Calculated properties

YHf2Rh3(101) surface (P4/mmm, no. 123), thickness t = 9.2 Å by DFT (r2SCAN) → specific surface energy 1.99 J m⁻²
HfZr7O4 (Cm) by DFT (r2SCAN) → polycrystalline shear wave velocity 3.689 km/s, Θ_D (elastic) 485.4 K
YCo3Cu2 (P6/mmm, no. 191) by DFT (r2SCAN) → unit-cell edge length a 4.857 Å, c-axis lattice parameter 4.128 Å
Y3Fe4Si4 (I-43m, no. 217), neutral Y antisite on the Fe site (Y_Fe), supercell size: 33 atoms, reference: pure elements by hybrid DFT (HSE06) (remark: doubtful: it includes the strain energy of another functional's geometry) → formation enthalpy 1.82 eV
Na2CdSiSe4(100) surface (I-4, no. 82), thickness t = 10.0 Å by DFT (PBEsol) → ionisation energy 5.46 eV
SrCaGe(10-10) surface (P-62m, no. 189), thickness t = 6.9 Å by HSE03+SOC (remark: doubtful) → electron work function 2.52 eV
SrGaSiH (P3m1), (11-20) surface, 8.3 Å film by DFT (r2SCAN) → vertical distance between the film's topmost and bottommost nuclei 8.647 Å
TaNi4P2(001) surface (P4_2/mnm, no. 136), thickness t = 7.0 Å by GAM → electron work function 4.59 eV
orthorhombic ZnSiN2 (Pna21), Br substituting for N (site 1 of 2), 6.25% Br by DD-RSH-CAM (remark: doubtful: the cells may differ in a second way, such as a distortion that only some of them made, so their differences needn't come from the stated change) → computed widest gap in the density of states around E_F 2.744 eV, computed gap between the highest occupied and lowest unoccupied levels 2.412 eV
Ga3As2Sb (R3) by DFT (r2SCAN) → unit-cell edge length a 7.107 Å, c-axis lattice parameter 20.33 Å
ZrCoGe(100) surface (P4/nmm, no. 129), thickness t = 9.5 Å by DFT (r2SCAN) → electron work function 3.79 eV
NbOBr2 (C2, no. 5), nanosheet, number of layers: 2 by HISS → electron affinity (EA) 4.40 eV
InGa2AsSb2 (P3m1, no. 156), Se substitutional on Sb (Se_Sb) (next to 1 Ga and 3 In), 1 out of 8 by PET-OMat-S (machine-learned potential) → substitution energy E_sub -0.92 eV
SrHgAs2O7 (P-1), N substituting for O (site 4 of 7), 1 in 28 by DFT (r2SCAN) → computed widest gap in the density of states around E_F 1.635 eV, computed gap between the highest occupied and lowest unoccupied levels 1.635 eV
Y5AuCu4 (P4/mmm), (110) surface, 9.8 Å film by DFT (PBEsol) → specific surface energy 1.16 J m⁻²
Mg3La4Ag (P4/mmm, no. 123), neutral La antisite on the Mg site (La_Mg) (14-fold site), 32-atom host supercell by hybrid DFT (HSE06) → D(E) averaged from about 0.4 eV below to about 0.4 eV above E_F 0.827 states/eV per atom
CdHg2S2Se (Cmc2_1, no. 36), Cl substitutional on Se (Cl_Se), 1 out of 6 by PET-OMat-S (machine-learned potential) → substitution energy E_sub -0.86 eV
RhPt2Cu8 (C2/m), (100) surface, 12.7 Å film by DFT (r2SCAN) → specific surface energy 2.12 J m⁻²
AuInTe2 (P21), Sb substituting for Te (4-fold site), 1 in 16 by vdW-DF3-opt2 (remark: doubtful: it includes the strain energy of another functional's geometry) → substitution energy E_sub 0.58 eV
Mn3FeCo10 (Pm) by MACE-MPA-0 (machine-learned potential) → enthalpy of mixing ΔH_mix from the R-3m end members Mn2Co5 and Fe2Co5 -5.104 meV/atom
Ba2PdCuAl6 (R-3m, no. 166) by optB88-vdW → D(E) averaged from about 0.4 eV below to about 0.4 eV above E_F 0.305 states/eV per atom
HfZr2S3Se3 (Cm, no. 8) by BEEF-vdW (remark: doubtful) → electron band mass 0.57 mₑ
Bi3InS6 (Cm, no. 8), Si substitutional on Bi (Si_Bi) (site 3 of 3), 1 out of 9 by DD-RSH-CAM (remark: doubtful: the k-mesh, or the interpolation on it, may be too coarse) → computed widest gap in the density of states around E_F 1.112 eV, net spin magnetisation per cell 1 Bohr magnetons
Ba5V5O14 (P-3m1, no. 164), Y substitutional on Ba (Y_Ba) (9-fold site), 1 out of 5 by DFT (r2SCAN) (remark: doubtful) → D(E) averaged from about 0.4 eV below to about 0.4 eV above E_F 0.299 states/eV per atom, near-E_F spin polarization 29.10 %, net spin magnetisation per cell 4.887 Bohr magnetons, maximum spin magnetic moment on a single atom 1.958 Bohr magnetons